Calculated properties

Within transition-state theory on rev-vdW-DF2//r2SCAN+rVV10, the reaction Ru(acac)3 → C15H20O6Ru* + H* (by C-H scission; Ru(acac)3 = tris(acetylacetonato)ruthenium) on clean cobalt (0001) surface (surface cell area 1.47 nm², p = 10 Pa) (remark: this method missed its lab check on sticking probabilities; a higher saddle may lie on the way; crowded by its periodic images; the adsorbed molecule has a nearly broken bond; with estimated vibrations) is found to have a Arrhenius activation energy of the reaction from the adsorbed state (250 °C) of 0.87 eV and a log10 of the rate constant of the reaction from the adsorbed state in s⁻¹ (250 °C) of 3.2.
Within transition-state theory on rev-vdW-DF2//r2SCAN+rVV10, the reaction C6H15OSi* + H2O → C6H16OSi + OH* at a full inhibitor layer of butyl(dimethylamino)dimethylsilane (bound by SiMe2(nBu)(NMe2) + H* → SiC6H15* + C2H7N; 2.5 per nm²) on amorphous HfO₂ with 6.7 OH per 100 Å² of surface (surface cell area 1.19 nm², p = 10 Pa) (remark: r2SCAN+rVV10 missed its lab check on layers' densities and losses; crowded by its periodic images; one patch of a glass that a learned potential made) is found to have a Arrhenius activation energy of the reaction from the adsorbed state (250 °C) of 0.54 eV, a log10 of the rate constant of the reaction from the adsorbed state in s⁻¹ (250 °C) of 7.9 and a log10 of the reaction probability per collision (250 °C) of -1.9.
The reaction HfCl4 → HfCl3* + Cl* at a full inhibitor layer of (3-aminopropyl)triethoxysilane (bound by APTES → SiC7H18NO2* + C2H5O*; 1.3 per nm²), less one molecule per cell, on clean tungsten (110) surface (surface cell area 1.48 nm², p = 10 Pa) was studied in transition-state theory on r2SCAN+rVV10 (remark: not checked against measurements; with estimated vibrations), where its Arrhenius activation energy of the reaction from the adsorbed state (250 °C) equals 0.21 eV, its log10 of the prefactor of the reaction from the adsorbed state in s⁻¹ (250 °C) equals 13.1, its log10 of the rate constant of the reaction from the adsorbed state in s⁻¹ (250 °C) equals 11.1, its log10 of the reverse rate constant in s⁻¹ (250 °C) equals 11.7 and its log10 of the forward rate per site in s⁻¹, ignoring the reverse reaction (250 °C) equals 4.1.
The reaction MoCl5 → MoCl4* + Cl* at a full inhibitor layer of phenylphosphonic acid (bound by PhPO3H2 → PC6H6O3* + ½ H2; 4.5 per nm²) on bare TiN(100) surface (surface cell area 1.78 nm², p = 10 Pa) was studied in transition-state theory on optB88-vdW//r2SCAN+rVV10 (remark: not checked against measurements; each molecule is taken to wait as the bound ion; from a constrained structure, not a true saddle; the adsorbed precursor is ionized, so this holds only at about one per cell; the top may be a constrained point on the way into the layer; with estimated vibrations), where its Arrhenius activation energy of the reaction from the adsorbed state (400 °C) equals 1.71 eV, its log10 of the rate constant of the reaction from the adsorbed state in s⁻¹ (400 °C) equals -1.6 and its log10 of the forward rate per site in s⁻¹, ignoring the reverse reaction (400 °C) equals -2.5.
Within transition-state theory on r2SCAN+rVV10, the reaction Hf(NMe2)4 → C8H23HfN4* + H* (by C-H scission; Hf(NMe2)4 = tetrakis(dimethylamido)hafnium) at a full inhibitor layer of butanoic acid (bound by nPrCOOH → C4H7O2* + ½ H2; 6.1 per nm²), less one molecule per cell, on bare Cu(111) (1.48 nm² cell, gas at 10 Pa) (remark: not checked against measurements; an unconfirmed saddle; the inhibitors move aside, over an unknown barrier; with estimated vibrations) is found to have a Arrhenius activation energy of the reaction from the adsorbed state (250 °C) of 2.26 eV, a log10 of the prefactor of the reaction from the adsorbed state in s⁻¹ (250 °C) of 9.9, a log10 of the rate constant of the reaction from the adsorbed state in s⁻¹ (250 °C) of -11.9 and a log10 of the reaction probability per collision (250 °C) of -26.1.
The reaction Ru(acac)2* + H2 → RuH(acac)* + Hacac on amorphous TiO2 with 4.1 OH per nm², carrying the product of O-H* + Ru(acac)3 → O-Ru(acac)2* + Hacac (surface cell area 1.46 nm², p = 10 Pa) was studied in transition-state theory on optB88-vdW//r2SCAN+rVV10 (remark: not checked against measurements; one patch of a glass that a learned potential made; the precursor's own reaction is doubtful; the saddle covers only part of the step), where its Arrhenius activation energy of the reaction from the adsorbed state (250 °C) equals 1.50 eV, its log10 of the rate constant of the reaction from the adsorbed state in s⁻¹ (250 °C) equals -2.1, its log10 of the reverse rate constant in s⁻¹ (250 °C) equals 9.3 and its log10 of the reaction probability per collision (250 °C) equals -15.8.
The reaction C2H5O* + H2 → EtOH + H* at a full inhibitor layer of ethanol (bound by EtOH + OH* → C2H5O* + H2O; 5.7 per nm²) on model of the native oxide film on cobalt, wurtzite CoO(0001) with bridging OH at a surface density of 5.7 nm⁻² (surface cell area 1.40 nm², p = 10 Pa) was studied in transition-state theory on optB88-vdW//r2SCAN+rVV10 (remark: r2SCAN+rVV10 missed its lab check on layers' densities and losses; includes a rearrangement of the surface; the reference surface relaxed to a lower form; this method nearly closes the oxide's gap), where its Arrhenius activation energy of the reaction from the adsorbed state (250 °C) equals 0.54 eV and its log10 of the rate constant of the reaction from the adsorbed state in s⁻¹ (250 °C) equals 6.1.
The reaction O-H* + MoCl5 → O-MoCl4* + HCl at a full inhibitor layer of (dimethylamino)trimethylsilane (bound by SiMe3(NMe2) + H* → SiC3H9* + C2H7N; 2.5 per nm²) on OH-terminated α-cristobalite SiO₂(101) (single silanols, 4.9 OH/nm²) (surface cell area 1.63 nm², p = 10 Pa) was studied in transition-state theory on r2SCAN+rVV10 (remark: not checked against measurements; with estimated vibrations), where its Arrhenius activation energy of the reaction from the adsorbed state (400 °C) equals 1.66 eV, its log10 of the prefactor of the reaction from the adsorbed state in s⁻¹ (400 °C) equals 10.7, its log10 of the rate constant of the reaction from the adsorbed state in s⁻¹ (400 °C) equals -1.7, its log10 of the reverse rate constant in s⁻¹ (400 °C) equals 8.8 and its log10 of the reaction probability per collision (400 °C) equals -15.7.